Computed values

- bare monoclinic HfO2(001), Mo atom (in F4Mo; bonded to 4 F, and to 2 O of the surface) of reacted MoF6 (split into F4Mo (on Hf and O) and 2 × F (on Hf)), coverage 0.95 per nm²: r2SCAN ΔSCF on r2SCAN+rVV10 geometries (remark: not checked against measurements; the surface is metastable, as it has a lower form; other products may be lower; less sure for a transition metal in a compound) initial-state component of the Mo 3d5/2 binding energy shift with respect to Mo coordinated by 6 F atoms in gaseous MoF6 -1.34 eV